Formula, Case, Method, Remark, 298 K enthalpy referenced to the isolated reactants [kJ mol⁻¹]
the reactant complex of the gas-phase ligand exchange MoH2Cl3 + AlH3 → MoH3Cl2 + AlH2Cl, doublet, PBE0-D3(BJ)//ωB97X-D3(BJ), not checked against measurements, -92.9